Computed values

PBEsol + Boltzmann transport with a constant relaxation time run on L21 Ni₂ZrGa, r²SCAN geometry (remark: the same calculation in r2SCAN missed its lab check on Hall coefficients for a constant mean free path; the lattice has imaginary phonons at 295 K in one or more functionals; the mean Hall coefficient's sign depends on the scattering that is assumed) finished: weak-field ordinary Hall coefficient at 295 K = 0.301 ×10⁻¹⁰ m³/C